crystal, space group, case, method, remark, result
monoclinic HfO2, P2_1/c, "carbon–sulfur complex (CO–SO), charge 0, on the O site with 3 Hf at 2.04 to 2.14 Å and the O site with 4 Hf at 2.14 to 2.25 Å, atom: S with 1 C at 1.82 Å and 6 Hf at 2.51 to 3.04 Å, part of the defect", r²SCAN, -, ground-state q_Bader(S) -0.71 e
Mo(110) surface with a 1/2 ML (2×1) oxygen overlayer in threefold sites, -, "S atom (bonded to H and C, and to 2 Mo of the surface) of intact adsorbed EtSH, at a coverage of 0.89/nm²", r2SCAN on r2SCAN+rVV10 geometries, "at best metastable, as a reacted form is lower", "ground-state partial charge on S from Bader analysis -0.14 e; final-state Bader charge of S, including the core-hole charge -0.28 e; ΔN_Bader of the adsorbate (core-hole state minus ground state, overestimates charge transfer) 0.74"
Si, Fd-3m, "(111) cleavage with S replacing Si atoms at the fracture plane, sulfur sheet concentration 1.95/nm², equivalent to 1 in every 4 primitive planar cells, neutral supercell, to be split at an interlayer distance of 2.36 Å, S in the still intact crystal", r²SCAN, -, Bader charge on S -1.30 e; minimum S-Si distance 2.183 Å; dilation normal to the plane of the sheet 0.05 Å
bare Ru(0001), -, "S atom (in F3S; bonded to 3 F, and to 2 Ru of the surface) of reacted SF4 (split into F3S (on Ru) and F (on Ru)), coverage 0.99 per nm²", r2SCAN on r2SCAN+rVV10 geometries, other products may be lower, "ground-state partial charge on S from Bader analysis 1.51 e; final-state Bader charge of S, including the core-hole charge 0.92 e; ΔN_Bader of the adsorbate (core-hole state minus ground state, overestimates charge transfer) 1.11"
Si-terminated bare CoSi2(111) surface (outermost trilayer Si-Co-Si), -, "S atom (bonded to 2 H, and to Co of the surface) of intact adsorbed H2S, at a coverage of 0.91/nm²", r2SCAN on r2SCAN+rVV10 geometries, "at best metastable, as a reacted form is lower", "ground-state partial charge on S from Bader analysis 0.08 e; final-state Bader charge of S, including the core-hole charge -0.18 e; ΔN_Bader of the adsorbate (core-hole state minus ground state, overestimates charge transfer) 0.70"
bare GaN(10-10), -, "S atom (in C2H5S; bonded to C, and to Ga of the surface) of reacted EtSH (split into C2H5S (on Ga) and H (on N)), coverage 1.01 per nm²", r2SCAN on r2SCAN+rVV10 geometries, other products may be lower, "ground-state partial charge on S from Bader analysis -0.52 e; final-state Bader charge of S, including the core-hole charge -0.27 e; ΔN_Bader of the adsorbate (core-hole state minus ground state, overestimates charge transfer) 0.34"
SiC, P6_3mc, "S substituting for Si at the (0001) stacking fault, (4,1) in Zhdanov notation,, 4H polytype, Zhdanov stacking sequence running towards the silicon face, in the 0 charge state", r2SCAN (VASP), -, "net atomic charge of S from Bader analysis, site nearest the fault plane 0.1 e; minimum S–C separation for the site nearest the fault plane 1.802 Å; S off-site displacement (site nearest the fault plane) 0.55 Å; QTAIM charge of S at a site remote from the fault 0.3 e; shortest nearest-neighbour distance d(S–C) at a site remote from the fault 1.805 Å; S off-site displacement (far from the fault plane) 0.25 Å"
"bare NiSi(010), in the setting Pnma, whose b is the shortest axis", -, "S atom (in OS; bonded to O, and to Si and Ni of the surface) of reacted SOCl2 (split into OS (on Ni and Si) and 2 × Cl (on Si)), coverage 0.89 per nm²", r2SCAN on r2SCAN+rVV10 geometries, "the thin slab distorts; the surface is metastable, as it has a lower form; other products may be lower", "ground-state partial charge on S from Bader analysis 0.02 e; final-state Bader charge of S, including the core-hole charge -0.03 e; ΔN_Bader of the adsorbate (core-hole state minus ground state, overestimates charge transfer) 0.83"
2H-WS2, P6_3/mmc, "chlorine–vacancy complex (ClS–VS), 2H polytype, at the measured lattice, charge -1, atom: S with 3 W at 2.40 to 2.46 Å and 1 Cl at 3.10 Å, 3.1 Å from the defect", r²SCAN, -, ground-state q_Bader(S) -0.71 e; Bader charge difference Δq of S (defective minus pristine crystal) -0.03 e
α-quartz SiO2, P3_221, "germanium–sulfur complex (GeSi–SO), charge 0, atom: S with 1 Si at 2.08 Å and 1 Ge at 2.14 Å, part of the defect", r²SCAN, -, ground-state q_Bader(S) -1.07 e
gaseous dimethyl disulfide (Me2S2), -, "S atom (bonded to C and S; one of 2 alike), isolated molecule", r2SCAN on r2SCAN+rVV10 geometries, -, "ground-state partial charge on S from Bader analysis -0.02 e; final-state Bader charge of S, including the core-hole charge 0.02 e"
zincite (ZnO), -, "sodium–sulfur complex (NaZn–SO), charge +3, atom: S with 2 O at 1.63 Å, 1 Zn at 2.38 Å and 1 Na at 2.65 Å, part of the defect", r²SCAN, -, ground-state q_Bader(S) 1.08 e
clean RuAl(110), -, "S atom (in FS; bonded to F, and to 2 Ru of the surface) of reacted SF4 (split into FS (on Ru), F (on Al) and 2 × F (on Al and Ru)), at a coverage of 1.00/nm²", r2SCAN on r2SCAN+rVV10 geometries, other products may be lower, "ground-state partial charge on S from Bader analysis 0.14 e; final-state Bader charge of S, including the core-hole charge -0.04 e; ΔN_Bader of the adsorbate (core-hole state minus ground state, overestimates charge transfer) 1.05"
molybdenite (MoS2), P6_3/mmc, "nitrogen–vacancy complex (NS–VS), 2H polytype, at the measured lattice, charge +1, atom: S with 3 Mo at 2.37 to 2.42 Å, 3.3 Å from the defect", r²SCAN, -, ground-state q_Bader(S) -0.60 e; Bader charge difference Δq of S (defective minus pristine crystal) 0.03 e
AlN, P63mc, "S on N's site at the I1 stacking fault on (0001), charge +1", r²SCAN, -, "net atomic charge of S from Bader analysis, site nearest the fault plane -1.74 e; nearest-neighbour distance of S at the site closest to the fault plane 2.211 Å; QTAIM charge of S at a site remote from the fault -1.74 e; shortest bond length of S in the bulk-like region away from the fault 2.207 Å"